## rubidium actinium niobium oxide RbAcNb$_{2}$O$_{7}$ [P4/mmm]
r2SCAN results
average Bader charge of Rb: 0.90 e
average Bader charge of Ac: 2.31 e
average Bader charge of Nb: 2.83 e
average Bader charge of O: -1.27 e

## BaMgGaAl$_{2}$ intermetallic [Imm2]
r2SCAN results
remark: metallic, and in good metals electrons carry most of the heat
ratio of bulk to shear moduli (K/G): 1.27
longitudinal acoustic velocity: 5.09 km/s
shear-wave speed c$_{s}$: 3.15 km/s
Debye velocity: 3.48 km/s
θ$_{Debye}$: 357 K
κ$_{L}$,min: 0.75 W/m·K